Calculations on SnS-structured monolayer PbGeSSe with Ge and Se uppermost and Pb and S lowermost (relaxed from a polar initial structure) with HSE06 on r2SCAN+rVV10 geometries (remark: not checked against measurements) yield a 2D in-plane polarisation of 286 pC/m, a V(top vacuum) − V(bottom vacuum) of -1.286 V and a mean effective charge of a metal cation over its polar off-centre shift of 4.6 e.